Ag(111)/AlF3(10-11) stack, lattice match 3
functional: r2SCAN+rVV10
shortest film–substrate distance: 2.56 Å
dipole potential step across the interface: -0.383 eV

AlGeTe3 (space group R-3, no. 148)
functional: r2SCAN+rVV10, without spin-orbit coupling, averaged at 300 K, over all directions
mean hole effective mass mh*: 0.45 m0

Fm-3m Pt(111) on P212121 BaGeO3(001)
functional: r2SCAN+rVV10
shortest film–substrate distance: 2.14 Å
dipole potential step across the interface: 2.61 eV

Pt2Ge(11-21)/Al(111) stack
functional: r2SCAN+rVV10
separation work: 3.16 J m-2
shortest film–substrate distance: 2.49 Å
contact potential Vc: 1.13 eV

Fm-3m TiN(100) on P-3m1 MgO2H2(0001)
functional: r2SCAN+rVV10
remark: this method failed a lab check: work of separation
separation work: 0.623 J m-2

Mg2ZnSe2S (space group Cmc21, no. 36)
functional: HSE06 with spin-orbit coupling where it matters, at 300 K
conduction-band DOS effective mass from HSE06: 0.21 m0

Fm-3m TiC(100) on P213 CoSi(100), fit 3
functional: r2SCAN+rVV10
separation work: 2.54 J m-2
shortest film–substrate distance: 1.92 Å
contact potential Vc: 0.0745 eV

Pd(111)/hexagonal Co(0001) stack
functional: r2SCAN+rVV10
separation work: 4.37 J m-2
shortest film–substrate distance: 2.37 Å
contact potential Vc: 0.150 eV

Fm-3m SrTe(100) on F-43m CdTe(110), fit 2
functional: r2SCAN+rVV10 with HSE06 band edges
valence band offset ΔEv (positive if lower in CdTe): 0.0492 eV
conduction band offset ΔEc (positive if lower in CdTe): 0.956 eV

BaO(100) deposited on GaAs(100), lattice match 2
functional: r2SCAN+rVV10 with HSE06 band edges
valence band offset ΔEv (positive if lower in GaAs): -2.19 eV
conduction band offset ΔEc (positive if lower in GaAs): -0.270 eV

Tb(0001) on InGaSb2(112) [zincblende (110)]
functional: r2SCAN+rVV10 with HSE06 band edges
remark: this method failed a lab check: a barrier's change between two metals on one substrate; 4f levels left out
Schottky barrier height for electrons: -0.132 eV
Schottky barrier height for holes: 0.244 eV

Ba3Nb2O8(0001) deposited on InSe(0001) [P-6m2]
functional: r2SCAN+rVV10 with HSE06 band edges
valence band offset ΔEv (positive if lower in InSe): -0.271 eV
conduction band offset ΔEc (positive if lower in InSe): 4.82 eV

Fm-3m Li2S(111) on I41/amd GdVO4(110)
functional: r2SCAN+rVV10 with HSE06 band edges
remark: 4f levels left out
valence band offset ΔEv (positive if lower in GdVO4): 2.96 eV
conduction band offset ΔEc (positive if lower in GdVO4): 2.83 eV

Ru(0001) on AlAs(111)A
functional: r2SCAN+rVV10 with HSE06 band edges
remark: this method failed a lab check: a barrier's change between two metals on one substrate
Schottky barrier height for electrons: 0.618 eV
Schottky barrier height for holes: 1.36 eV

Pnnm OsP2(101) on Pm-3m CsCl(100)
functional: r2SCAN+rVV10
separation work: 0.672 J m-2
shortest film–substrate distance: 2.50 Å
dipole potential step across the interface: 0.517 eV

WB(001)/NiBr2(0001) stack
functional: r2SCAN+rVV10
shortest film–substrate distance: 2.90 Å
dipole potential step across the interface: -0.239 eV

Ti5Zn2C3 (space group R-3m)
functional: r²SCAN
E_f: -0.71 eV per atom

P6/mmm HfB2(11-20) on P-3m1 SrMg2As2(10-11)
functional: r2SCAN+rVV10
remark: this method failed a lab check: work of separation
separation work: 1.56 J m-2

Rb2PtS2(001) deposited on CaSb2O6(10-12)
functional: r2SCAN+rVV10 with HSE06 band edges
valence band offset ΔEv (positive if lower in CaSb2O6): 3.44 eV
conduction band offset ΔEc (positive if lower in CaSb2O6): 1.05 eV

Pt(111)/GaO2H(100) stack
functional: r2SCAN+rVV10
remark: this method failed a lab check: work of separation
separation work: 0.564 J m-2

Li3NbO4(100)/BaO(100) stack
functional: r2SCAN+rVV10
separation work: 0.932 J m-2
shortest film–substrate distance: 1.94 Å
dipole potential step across the interface: 2.07 eV

In(101)/NbP(101) stack, lattice match 3
functional: r2SCAN+rVV10
separation work: 1.85 J m-2
shortest film–substrate distance: 2.83 Å
contact potential Vc: -0.601 eV

MnPt(001) on CuBr(100)
functional: r2SCAN+rVV10 with HSE06 band edges
remark: this method failed a lab check: a barrier's change between two metals on one substrate
Schottky barrier height for electrons: 1.33 eV
Schottky barrier height for holes: 0.861 eV

Ir(111)/rock salt-structured BaO(001)
functional: r2SCAN+rVV10 with HSE06 band edges
Schottky barrier height for electrons: 1.90 eV

I4/mmm Ca4P2O(001) on F-43m YNiBi(110), fit 2
functional: r2SCAN+rVV10 with HSE06 band edges
valence band offset ΔEv (positive if lower in YNiBi): -1.09 eV
conduction band offset ΔEc (positive if lower in YNiBi): 0.730 eV

Ti5Si3(0001)/TeO2(110) stack
functional: r2SCAN+rVV10
remark: this method failed a lab check: work of separation
separation work: 5.28 J m-2

In0.0625Ga0.9375As0.125Sb0.875–AlAs0.3125P0.0625Sb0.625 heterointerface grown on InP(001)
functional: HSE06 + SOC
conduction band offset ΔEc (positive if lower in In0.0625Ga0.9375As0.125Sb0.875): 0.112 eV
valence band offset ΔEv (positive if lower in AlAs0.3125P0.0625Sb0.625): 0.739 eV
calculated bandgap of In0.0625Ga0.9375As0.125Sb0.875: 0.573 eV
calculated bandgap of AlAs0.3125P0.0625Sb0.625: 1.42 eV

P(010)/TiO2(110) [P42/mnm] stack
functional: r2SCAN+rVV10
separation work: 0.0603 J m-2
shortest film–substrate distance: 1.56 Å
dipole potential step across the interface: -0.465 eV

hexagonal C(0001)/P(010) stack
functional: r2SCAN+rVV10
remark: this method failed a lab check: work of separation
separation work: 0.345 J m-2

ZnSnP2(110) deposited on SrF2(110)
functional: r2SCAN+rVV10 with HSE06 band edges
valence band offset ΔEv (positive if lower in SrF2): 5.14 eV
conduction band offset ΔEc (positive if lower in SrF2): -2.21 eV

Al(111)/GeF2(101) stack
functional: r2SCAN+rVV10
remark: this method failed a lab check: work of separation
separation work: 0.541 J m-2

PbF2(110)/BeS(110) stack
functional: r2SCAN+rVV10
separation work: 0.966 J m-2
shortest film–substrate distance: 1.51 Å
dipole potential step across the interface: -1.73 eV